A (101)-oriented surface of Sc₃Ru₂Al intermetallic (No. 123) (thickness t = 12.3 Å) was studied in HISS, where its work function equals 3.8 eV. A (101̄0)-oriented surface of Nb₂W₄Mo₃ intermetallic (No. 164) (thickness t = 7.8 Å) was studied in DFT-PBEsol, where its work function equals 4.1 eV. Within DFT-r2SCAN, a (100)-oriented surface of strontium palladium nickel antimonide SrPdNiSb₂ (No. 129) (thickness t = 4.5 Å) is found to have a work function of 3.8 eV. A (100)-oriented surface of NbIr₂Cu intermetallic (No. 139) (thickness t = 5.9 Å) was studied in DFT-HSE06, where its work function equals 4.6 eV. A nanosheet of Sc₂PTe₂ was studied in DFT-HSE06 (remark: doubtful), where its work function equals 5.7 eV. A (10-11) film of Ba4Au3 (about 9 Å thick, with La for the outermost Ba) was studied in DFT-PBEsol, where its work function equals 2.6 eV. A (010)-oriented surface of MnRh₆Al₅ intermetallic (No. 65) (thickness t = 18.9 Å) was studied in DFT-PBEsol, where its work function equals 5.0 eV. A (001)-oriented surface of magnesium titanium oxide MgTi₄O₈ (No. 216) (thickness t = 8.4 Å) was studied in DFT-r2SCAN, where its work function equals 3.2 eV. Within HSEsol, a (010)-oriented surface of Mg₃In₂Ga intermetallic (No. 65) (thickness t = 20.4 Å) is found to have a work function of 3.9 eV. Within DFT-PBEsol, the (100) surface of MnCo4Ni4 (I4/mmm) (14.8 Å film) is found to have a work function of 4.6 eV. Within MS-B86bl, a film with its surfaces parallel to the (100) planes of CaNiCN (thickness t ≈ 9 Å (ordered-cell indices), Sr substitution at the outermost Ca sites) is found to have a work function of 2.3 eV. A (110)-oriented surface of Pd₈AuSn₂ intermetallic (No. 12) (thickness t = 7.8 Å) was studied in DFT (LDA), where its work function equals 4.8 eV. A (100) film of CuFeSb (about 8 Å thick, with Au for the outermost Cu) was studied in rVV10, where its work function equals 4.8 eV. Within DFT-HSE06, a (100)-oriented surface of SrMg₂InSn intermetallic (No. 107) (thickness t = 9.3 Å) (remark: doubtful: the k-mesh, or the interpolation on it, may be too coarse) is found to have a work function of 3.5 eV. A (112̄0)-oriented surface of niobium palladium sulfide Nb₃PdS₆ (No. 148) (thickness t = 11.6 Å) was studied in DFT-PBEsol, where its work function equals 5.3 eV. A nanosheet of UNI (No. 129) (1 ML) was studied in rVV10+SOC (remark: doubtful), where its work function equals 4.4 eV. A (010)-oriented surface of TaWMo₂ intermetallic (No. 71) (thickness t = 6.7 Å) was studied in rMS-RPBEl, where its work function equals 4.6 eV. Within BEEF-vdW, a (100)-oriented surface of hafnium zirconium nitride HfZr₅N₅ (No. 12) (thickness t = 14.5 Å) is found to have a work function of 3.2 eV. A film with its surfaces parallel to the (100) planes of La₃Pd intermetallic (thickness ≈ 7 Å) was studied in HSE12s, where its work function equals 2.9 eV. A (112̄0)-oriented surface of MnCo₃ intermetallic (No. 187) (thickness t = 3.7 Å) was studied in DFT-PBEsol (remark: doubtful: the cells may differ in a second way, such as a distortion that only some of them made, so their differences needn't come from the stated change), where its work function equals 4.2 eV. Within DFT-r2SCAN, the (010) surface of Ga5Ge (Cmmm) (11.9 Å film) is found to have a work function of 4.4 eV. A (110)-oriented surface of Ti₂TaMn intermetallic (No. 123) (thickness t = 8.4 Å) was studied in optB88-vdW, where its work function equals 4.7 eV. Within DFT-HSE06, the (100) surface of Zr5In (Cmmm) (4.4 Å film) is found to have a work function of 3.5 eV. A (001)-oriented surface of NiAl₃ intermetallic (No. 62) (thickness t = 4.8 Å) was studied in DFT-PBEsol (remark: doubtful), where its work function equals 4.4 eV.